According to r²SCAN, η-Ti3Cu3O has a permittivity at 633 nm (ε1) of -1.9.